Compound  Space group  Case  Theory  Result
Pt (platinum)  -  (311) slab, 7.1 Å film  HSE06  mean density of states in a window of roughly ±0.2 eV centred on EF 0.960 states/eV per atom
Co1 Fe6 Ni1 Pt2  P4mm  -  PBEsol  mean density of states in a window of roughly ±0.2 eV centred on EF 0.839 states/eV per atom; spin polarization ratio near the Fermi energy -44.39 %; shear modulus (VRH average) 86.31 GPa; isotropic Young's modulus in the Voigt–Reuss–Hill (VRH) scheme 228.1 GPa; elastic constant C11 323.1 GPa; elastic constant C12 119.5 GPa